| compound | space group | method | result |
|---|---|---|---|
| KZnP | P6_3/mmc | DFT-r2SCAN | density 3.10 g/cm^3; decomposition energy (negative if stable) -106 meV per atom; energy of cohesion 2.50 eV per atom |
| trigonal Ti2C | R-3m | DFT-r2SCAN | density 4.52 g/cm^3; energy of cohesion 6.39 eV per atom; density of states at the Fermi energy 0.671 per eV per atom |
| MgAl2SiN4 | I-42m | DFT-r2SCAN | density 3.22 g/cm^3; decomposition energy (negative if stable) 42 meV per atom; energy of cohesion 5.55 eV per atom |
| Zn2Ge2AsP3 | C2 | DFT-r2SCAN | density 4.49 g/cm^3; decomposition energy (negative if stable) 4 meV per atom; energy of cohesion 3.24 eV per atom |
| LuMg2Ir | Cmcm | DFT-r2SCAN | density 8.36 g/cm^3; decomposition energy (negative if stable) 48 meV per atom; energy of cohesion 4.23 eV per atom; density of states at the Fermi energy 0.51 per eV per atom |
| ilmenite-type MnSnO3 | R-3 | r2SCAN+U+rVV10 | density 6.14 g/cm^3; decomposition energy (negative if stable) -3 meV per atom |
| η-Hf3N2 | - | r2SCAN+rVV10 | density 13.60 g/cm^3; decomposition energy (negative if stable) -28 meV per atom; energy of cohesion 7.61 eV per atom; density of states at the Fermi energy 0.25 per eV per atom |
| PrOBr | P4/nmm | r2SCAN+rVV10 | density 6.33 g/cm^3; decomposition energy (negative if stable) -164 meV per atom |
| BaAgP | P6_3/mmc | DFT-r2SCAN | density 5.84 g/cm^3; decomposition energy (negative if stable) -64 meV per atom; energy of cohesion 3.65 eV per atom |
| CsSbO3 | R-3 | r2SCAN+rVV10 | density 5.43 g/cm^3; decomposition energy (negative if stable) -1 meV per atom; energy of cohesion 4.19 eV per atom |
| Au5Pb | P-62m | r2SCAN+rVV10 | density 16.69 g/cm^3; decomposition energy (negative if stable) 50 meV per atom; energy of cohesion 3.67 eV per atom; density of states at the Fermi energy 0.35 per eV per atom |
| PrPt5 | P6/mmm | DFT-r2SCAN | density 16.68 g/cm^3; decomposition energy (negative if stable) -70 meV per atom; density of states at the Fermi energy 0.66 per eV per atom |